1. slab model of the orthorhombic Pca21 HfO2 (011) surface (free-standing, 4 cation layers), polar axis c, bare: r2SCAN+rVV10 (remark: not checked against measurements; includes the effect of the field from its faces' net charge; it may have no barrier to the lower form; only metastable) excess energy per surface area (mean of both faces, relative to the crystal) 2.125 J/m², energy relative to the bulk monoclinic (P21/c) phase 1276.4 meV per cation, energy above the lowest structure found for this film 310 meV per cation
2. unsupported (001) nanosheet comprising 4 cationic layers of orthorhombic Pbcn-ZrO2, indexed on a 5.0 × 5.6 × 5.2 Å cell, bare: HSE06 on r2SCAN+rVV10 geometries (remark: not checked against measurements; the Pbcn crystal isn't quite a minimum; the film left that phase as it relaxed, and what it became depends on the search) excess energy per surface area (mean of both faces, relative to the crystal) 1.298 J/m², energy relative to the bulk monoclinic (P21/c) phase 683.9 meV per cation, magnitude of the difference between its faces' vacuum levels 0.00 eV
3. slab model of the orthorhombic Pca21 Hf0.5Zr0.5O2 (101) surface (free-standing, 8 cation layers), polar axis c, Hf and Zr in alternate planes, at -3% biaxial strain, bare, faces named by its polarization as cut: PBEsol in Quantum ESPRESSO on r2SCAN+rVV10 geometries (remark: not checked against measurements; the film left that phase as it relaxed, and what it became depends on the search) excess energy per surface area (mean of both faces, relative to the equally strained crystal) 1.762 J/m²